Calculations on a Sb atom occupying a Si lattice site (SbSi) in Sc4Ir7Si6 (scandium iridium silicide) (Im-3m) (1 out of 12) with PET-OMat-S (machine-learned potential) yield an energy of substitution of 1.1 eV.